First-principles data

Compound & Space group & System & Method & Remark & Formation energy [eV] \\
\hline
InAlSbBi & R3m, No. 160 & neutral Sb vacancy defect (VSb), 28-atom cell, chemical potentials of the pure elements & PET-OMat-S+D3(BJ) (machine-learned potential) & - & 2.10 \\
metallic silver & - & neutral N interstitial defect (N$_{\mathrm{i}}$), 27-atom cell, chemical potentials of the pure elements & PBE & doubtful: it includes the strain energy of another functional's geometry & 3.61 \\
β-manganese(IV) oxide & P4$_2$/mnm, No. 136 & neutral O vacancy defect (VO), O-rich environment, 24 atoms per supercell & LDA & doubtful: it includes the strain energy of another functional's geometry & 3.51 \\
HfWC & P3m1 & neutral W vacancy, 27-atom cell, from the pure elements & PBE & doubtful: it includes the strain energy of another functional's geometry & 4.01 \\
Al4PAsSb2 & R3m & neutral Al vacancy (next to 1 As and 3 Sb), 32-atom cell, from the pure elements & PBE+D3 & doubtful: it includes the strain energy of another functional's geometry & 2.20 \\
matlockite-type BaFCl & - & neutral Cl vacancy defect (VCl), 24-atom cell, chemical potentials of the pure elements & SevenNet-l3i5 (machine-learned potential) & - & 3.26 \\
In3Al2GaN6 & P31m & neutral Ga-on-Al antisite, 36-atom cell, from the pure elements & PET-OMat-S (machine-learned potential) & - & 1.72 \\
GeSi$_2$N$_4$ & P2$_1$/m, No. 11 & neutral Ge-on-Si antisite (GeSi) (site 1 of 2), 28-atom cell, chemical potentials of the pure elements & PBEsol & - & 2.51 \\
KBa$_3$Ru$_2$O$_9$ & P6$_3$/mmc, No. 194 & neutral Ru vacancy defect (VRu), 30-atom cell, chemical potentials of the pure elements & PBE & - & 7.86 \\
GeSi$_2$ & C2/m, No. 12 & neutral H interstitial defect (H$_{\mathrm{i}}$), Si-rich environment, 36 atoms per supercell & PBE & - & 1.35 \\
hafnium zirconate & I4$_1$/a, No. 88 & neutral Zr vacancy defect (VZr), 24-atom cell, chemical potentials of the pure elements & revPBE & - & 13.47 \\
Ti$_3$AlN$_4$ & P-43m, No. 215 & neutral N vacancy defect (VN), 32-atom cell, chemical potentials of the pure elements & PBEsol & - & 3.79 \\
YScSi2O7 & C2 & neutral Si interstitial, 33-atom cell, from the pure elements & MACE-MPA-0+D3(BJ) (machine-learned potential) & - & 4.80 \\
thorium(IV) silicate & I4$_1$/amd, No. 141 & neutral O self-interstitial (O$_{\mathrm{i}}$), 36-atom cell, chemical potentials of the pure elements & MACE-MPA-0+D3(BJ) (machine-learned potential) & - & 1.51 \\
InAl5N6 & R3 & neutral N vacancy (site 4 of 4), 24-atom cell, from the pure elements & LDA & doubtful: it includes the strain energy of another functional's geometry & 6.50 \\
2H-niobium(IV) selenide & P6$_3$/mmc, No. 194 & neutral O interstitial defect (O$_{\mathrm{i}}$), Nb-rich environment, 24 atoms per supercell & r2SCAN+D3(BJ) & - & -1.29 \\
AgZn2InSe4 & P1 & neutral Zn vacancy (site 1 of 2), 32-atom cell, from the pure elements & PBE & - & 2.28 \\
PtTe & R-3m & neutral Te vacancy, under -1% of biaxial strain in the (0001) plane, 28-atom cell, Te-rich & PBE & - & 1.78 \\
GeSi$_2$O$_6$ & C2, No. 5 & neutral Cu interstitial defect (Cu$_{\mathrm{i}}$), 36-atom cell, chemical potentials of the pure elements & r2SCAN+rVV10 & doubtful: it includes the strain energy of another functional's geometry & 3.37 \\
Ge$_3$Si & R-3m, No. 166 & neutral Ge-on-Si antisite (GeSi), Si-rich environment, 72 atoms per supercell & PBE & - & -0.06 \\
Ru$_3$Sb & Pm-3m, No. 221 & neutral Ru-on-Sb antisite (RuSb), Sb-rich environment, 32 atoms per supercell & r2SCAN+rVV10 & doubtful: it includes the strain energy of another functional's geometry & -2.12 \\
OsRuAs$_4$ & P2/m, No. 10 & neutral As vacancy defect (VAs) (next to 1 As, 2 Os and 1 Ru), 24-atom cell, chemical potentials of the pure elements & PBEsol & doubtful: it includes the strain energy of another functional's geometry & 3.71 \\
GaSe & - & neutral Ga vacancy in a sheet, 64-atom cell, Ga-rich & SevenNet-0 (machine-learned potential) & - & 1.99 \\
CsRbTeBr$_6$ & F-43m, No. 216 & neutral Te vacancy defect (VTe), 36-atom cell, chemical potentials of the pure elements & PBE+D3 & doubtful: it includes the strain energy of another functional's geometry & 4.37 \\